According to r2SCAN+rVV10, the etch step (*Si)GeCl3 + *Si-Cl → *Si-*Si + GeCl4(g), where the two that stay were already bonded before the step (GeCl4 leaving, with a neighbour's Cl; once the site has reacted with 2 Cl2) on Si0.5Ge0.5(100)-(2×1), with one Cl on each dimer atom (at a site where one Ge atom starts bonded to Cl at 2.17, Cl at 2.17, Cl at 2.17, Si at 2.52 Å, 1.22 nm² cell) (remark: not checked against measurements; includes the strain of a crowded layer; one random arrangement of the alloy) has a ΔEr to the separated products at the best site found of 0.22 eV and a ΔEr for forming the adsorbed products, before they desorb of 0.01 eV.
At the rev-vdW-DF2//r2SCAN+rVV10 level, the reaction Si-H* + Si3H8 → Si-SiH2(SiH3)* + SiH4 on Si(100)-(2×1) with H-Si-Si-H surface dimers (one H per dimer atom) (1.18 nm² supercell) (remark: not checked against measurements) shows a ΔE, separated reactants → adsorbed products of -0.47 eV, a reaction energy including product desorption, relative to the separated reactants of -0.34 eV and a desorption energy of the gaseous by-product of 0.13 eV.
At the RPBE//rev-vdW-DF2 level, cyclo[C(CHCH2)CHCHCHCHCH](ads) + O(ads) → cyclo[C(CHCH)CHCHCHCHCH](ads) + OH(ads) on Ru(10-11) (remark: not checked against measurements) shows a ΔrE for separately adsorbed species of 0.44 eV.
At the r2SCAN+rVV10 level, the reaction aniline → NHPh* + H* (by N-H scission) on bare Cu(110) (1.08 nm² cell) (remark: not checked against measurements) shows an adsorbed-product state energy with respect to the isolated reactants (with annealing of the surface) of -1.65 eV.